Simulation summary

Co₂CuAl₃ (Cmmm, #65) / hybrid DFT (HSE06) (remark: without LO-TO splitting) / top optical phonon: 366 cm-1